Calculated properties

[PBEsol] ZnScZr2 (P4mm), on the lattice of MgScZr2: electronic DOS in a window of about ±0.2 eV centered on the Fermi energy = 1.220 states/eV per atom, mean carrier speed at the Fermi energy = 1.959 10⁵ m/s, direction-averaged ω_p = 3.021 eV, unscreened plasma energy in the basal plane = 3.207 eV, Drude plasma frequency for light polarized along c = 2.612 eV, (ρλ)_avg over directions = 16.35 10⁻¹⁶ Ω m²
[LDA] Bi2SnPd (Cmmm), on the lattice of PdSnSb2: electronic DOS in a window of about ±0.2 eV centered on the Fermi energy = 0.520 states/eV per atom
[r²SCAN+rVV10] ZrReS2Te2 (P3m1): electronic DOS in a window of about ±0.2 eV centered on the Fermi energy = 0.526 states/eV per atom
[MS0] InNi6Ta (P4/mmm): electronic DOS in a window of about ±0.2 eV centered on the Fermi energy = 0.262 states/eV per atom
[SOGGA11] LiRh2Zr (P4/mmm): electronic DOS in a window of about ±0.2 eV centered on the Fermi energy = 0.481 states/eV per atom, mean carrier speed at the Fermi energy = 4.806 10⁵ m/s
[OFR2] MoRh (P-6m2): electronic DOS in a window of about ±0.2 eV centered on the Fermi energy = 0.932 states/eV per atom, mean carrier speed at the Fermi energy = 4.885 10⁵ m/s
[rSCAN] CuNiRhZr (Pmmm), +4.5% uniaxial strain along [001]: electronic DOS in a window of about ±0.2 eV centered on the Fermi energy = 0.194 states/eV per atom, mean carrier speed at the Fermi energy = 4.094 10⁵ m/s
[r²SCAN+rVV10] Cu6LiGe (P-6m2), on the lattice of PdCu6Ge: electronic DOS in a window of about ±0.2 eV centered on the Fermi energy = 0.273 states/eV per atom
[HISS] NbSn (P213): electronic DOS in a window of about ±0.2 eV centered on the Fermi energy = 0.318 states/eV per atom
[HSE06] YPd2Cd (P63/mmc), at 9 GPa: electronic DOS in a window of about ±0.2 eV centered on the Fermi energy = 0.342 states/eV per atom
[r2SCAN] Ni3Ge (P63/mmc), -2.4% uniaxial strain along [1-100]: electronic DOS in a window of about ±0.2 eV centered on the Fermi energy = 0.688 states/eV per atom, total energy per atom referenced to zero strain = 5.171 meV per atom, σ (uniaxial, tension positive) = -6.188 GPa
[HISS] NbTiZr2N4 (P3m1): electronic DOS in a window of about ±0.2 eV centered on the Fermi energy = 0.314 states/eV per atom